First-principles data

At the PBEsol+DMFT level, selenium at the phosphorus position (Se_P) in V3P [Pm-3n] (1 out of 8) shows a largest lasting moment of a d shell in the paramagnet of 0.124 μB and a largest instantaneous moment of a d shell of 1.853 μB. According to PBEsol+DMFT, Mn2CrSrF8 [Cmmm] (remark: not the ground state) has a largest lasting moment of a d shell in the paramagnet of 4.926 μB and a largest instantaneous moment of a d shell of 4.933 μB. According to PBEsol+DMFT, Ir4MnY2Si3 [P-4m2] (remark: not the ground state) has a largest lasting moment of a d shell in the paramagnet of 3.161 μB and a largest instantaneous moment of a d shell of 3.413 μB. According to PBEsol+DMFT, MnYGe(101) surface [P4/nmm] (10.3 Å thick film) has a largest lasting moment of a d shell in the paramagnet of 2.521 μB and a largest instantaneous moment of a d shell of 2.980 μB. At the PBEsol+DMFT level, L12 CrPt3 [Pm-3m] shows a largest lasting moment of a d shell in the paramagnet of 3.358 μB and a largest instantaneous moment of a d shell of 3.640 μB. According to PBEsol+DMFT, a neutral manganese vacancy defect (VMn) in Zn6NiMn [P4/mmm] (32-atom supercell) has a largest lasting moment of a d shell in the paramagnet of 2.791 μB and a largest instantaneous moment of a d shell of 3.049 μB. According to PBEsol+DMFT, Ni7Au2 [P-31m] has a largest lasting moment of a d shell in the paramagnet of 0.404 μB and a largest instantaneous moment of a d shell of 1.036 μB. At the PBEsol+DMFT level, AlCu4WTi2 [P21/m] shows a largest lasting moment of a d shell in the paramagnet of 0.271 μB, a largest instantaneous moment of a d shell of 1.687 μB and a mass enhancement of the quasiparticles of 1.155.